Calculations on one H2S molecule on free-standing graphene with a six-atom hole (one ring) whose 6 rim atoms are replaced by N (dissociated and chemisorbed) with r2SCAN+rVV10 (remark: one such state, which may not be the lowest) yield a COM distance from the sheet midplane of 1.30 angstrom, an in-plane distance from the molecule's centre of mass to the defect centre of 1.39 angstrom, a Bader charge of the molecule's atoms together of 1.02 e, a smallest separation between sulfur in the molecule and nitrogen in the sheet of 1.75 angstrom, a smallest separation between hydrogen in the molecule and nitrogen in the sheet of 1.04 angstrom and a longest S-H distance between the molecule's formerly bonded atoms of 2.067 Å.

With r2SCAN+rVV10, we obtain for one CO2 molecule on free-standing monolayer h-BN with a triangular nine-atom hole (six B and three N) whose 9 rim atoms each carry one H (at the maximum of the minimum-energy path through the sheet) a COM distance from the sheet midplane of 0.00 angstrom, an in-plane distance from the molecule's centre of mass to the defect centre of 0.60 angstrom, an acute angle between the molecule's axis and the sheet's normal of 17 degrees, a net molecular charge (Bader) of -0.02 e, a smallest separation between oxygen in the molecule and hydrogen in the sheet of 2.32 angstrom and a smallest separation between carbon in the molecule and hydrogen in the sheet of 2.51 angstrom.